Simulation summary

formula, space group, system, method, result, measured
Li-Sm-Ir compound LiSm2Ir2, #71, -, the free ion's multiplets, effective paramagnetic moment μ_eff of the isolated f-electron ion at room temperature 1.6 Bohr magnetons, -
kyanite (Al2SiO5), -, -, r²SCAN, calculated band-gap energy 6.63 eV, "band gap 9.4 eV (kyanite, 300 K, normal-incidence specular reflectance)"
CsAsCl4, #57, -, r²SCAN, formation energy -1.34 eV per atom, -
hafnium cobalt silicide HfCoSi, #62, (101) surface, r²SCAN, work function 3.62 eV, -
Zn5SeS4, I-4m2, -, HSE, volume per atom 20.6 Å³ per atom, -
Ti-Co-Pt compound TiCoPt, #63, (010) surface, r²SCAN, γ_surf 2.13 J/m2, -
orthorhombic barium bromide, -, -, r2SCAN+rVV10, bulk modulus K 31 GPa, bulk modulus 38.6 GPa
nickel gold silicide Ni4Au2Si7, #12, -, r²SCAN, calculated band-gap energy 0.00 eV, -